Calculated properties

We ran GGA-PBEsol on Nb6FeSb2 (P-62m) and found that its density of states within about 0.2 eV of the Fermi level is 0.725 states/eV per atom. When orthorhombic HfV2N (No. 65) (on the lattice of HfTi2N) is calculated with mBEEF, the density of states within about 0.2 eV of the Fermi level is 0.777 states/eV per atom, the mean Fermi velocity is 2.637 10⁵ m/s, the spin polarisation near the Fermi level is 9.82 % and the largest spin moment on one atom is 0.446 μB. When TaSn2 (P6222) is calculated with BLYP, the density of states within about 0.2 eV of the Fermi level is 0.498 states/eV per atom. When trigonal Au3InBi (No. 156) is calculated with OFR2, the density of states within about 0.2 eV of the Fermi level is 0.337 states/eV per atom.